Calculated properties

HSE06 on r2SCAN geometries predicts that an O atom (neighbours Ga at 1.83 Å (which has 4 O), Zn at 1.83 Å (3 O), Zn at 1.94 Å (4 O); 2.72 Å from the defect) at an O vacancy holding one H (charge -1; as H on metal; the missing O was bonded to 1 In, 1 Ga and 2 Zn; nearest metals Ga at 1.9 Å, Zn at 2.4 Å, Zn at 2.5 Å, In at 2.9 Å and Ga at 3.4 Å) in amorphous phase of InGaZnO$_4$ (270 K/ps quench) (remark: such values missed their lab check; a learned potential made the glass; it may ionize in a larger cell; metals trap two of the electrons, and in HSE06 such forms are almost never as stable as charge +1) has a quadrupole coupling C_Q of ¹⁷O of 4.51 MHz and a field-gradient asymmetry η of 0.45.